Calculated properties

wurtzite gallium(III) nitride, Mo_i center, charge +3, spin 3/2, about Cs symmetry, nucleus: Mo with 6 N at 2.04 to 2.45 Å and 5 Ga at 2.44 to 2.69 Å, part of the defect and with the most spin
functional: HSE06
remark: transition-metal guests' couplings missed their lab check; the orbital term is left out, and may be large
a_iso for molybdenum-95: 72.1 MHz
molybdenum-95 axial hyperfine coupling b (A∥ = a + 2b): -0.91 MHz

bixbyite indium sesquioxide, Mo_In center, charge +2, spin 1/2, on the In site with 6 O at a mean 2.19 Å, about C2 symmetry, nucleus: Mo with 6 O at 1.87 to 2.19 Å, part of the defect and with the most spin
functional: DD-PBE0 on HSE06 geometries
remark: transition-metal guests' couplings missed their lab check; the orbital term is left out, and may be large
a_iso for molybdenum-95: 93.8 MHz
molybdenum-95 axial hyperfine coupling b (A∥ = a + 2b): 34.6 MHz

3C-SiC in F-43m, Mo on Si's site, 3C polytype, charge 0, spin 1, about Td symmetry, nucleus: Mo with 4 C at 2.03 Å, part of the defect and with the most spin
functional: DD-PBE0 on HSE06 geometries
remark: transition-metal guests' couplings missed their lab check; the orbital term is left out, and may be large
a_iso for molybdenum-95: 52.5 MHz
molybdenum-95 axial hyperfine coupling b (A∥ = a + 2b): 0.00 MHz